compound	symmetry	system	method	remark	result	expt.
ordered AlAs0.5Sb0.5	P-4m2	+3% biaxial (001) strain at constant perpendicular cell length	PBEsol0	-	calculated band gap E_g 1.87 eV	-
SrAgSF	P4/nmm	-2.4% uniaxial strain along [001]	DFT (PBEsol)	without LO-TO splitting	highest optical phonon frequency at Γ 311 cm^-1	-
rutile TiO2	P42/mnm	-	DFT-LDA	-	lowest optical-branch frequency at the BZ center (negative for an imaginary mode) 110.3 cm^-1	-
Mg3SnS2Te2	P4/mmm	-	DFT (PBEsol)	-	mean atomic volume 23.7 Å³ per atom	-
ordered InAs0.5Sb0.5	Cm	-	DFT (PBEsol)	-	mean atomic volume 24.6 Å³ per atom	-
FeCoNiSi6	Imm2	-	DFT (PBEsol)	-	near-Fermi-level density of states (DOS, window half-width ≈ 0.2 eV) 0.394 states/eV per atom	-
Zn2Al5	C2/m	+3% biaxial strain in the (001) plane	r2SCAN meta-GGA	-	d_max from Al to its first coordination shell 2.929 Å; lattice strain Δd/d_0 of the (001) planes -1.921 %	-
rutile SnO2	P42/mnm	-	HSE06 hybrid DFT	-	calculated band gap E_g 2.37 eV	band gap = 3.5 eV (rutile)